1. AlGaN4Sc2 (C2/m): DFT-PBEsol directionally averaged hole effective mass (harmonic mean) 0.597 m0, arithmetic mean of the Voigt and Reuss shear moduli 133.5 GPa, Young's modulus (Voigt–Reuss–Hill average) 334.7 GPa, ν_VRH 0.253, polycrystalline longitudinal sound velocity 8.958 km s⁻¹
2. BeCl4Li2 (I-42m): WC (remark: doubtful) directionally averaged hole effective mass (harmonic mean) 3.358 m0